DFT results

According to v2-sregTM, Mn5Pd (space group Amm2) (on the lattice of Mn5Co) has a density of states within about 0.2 eV of the Fermi level of 1.139 states/eV per atom.
According to vdW-DF, B11 TiAu (space group P4/nmm) (+1.6% uniaxial strain along [001], other dimensions held) has a density of states within about 0.2 eV of the Fermi level of 0.556 states/eV per atom and a mean Fermi velocity of 3.928 10⁵ m/s.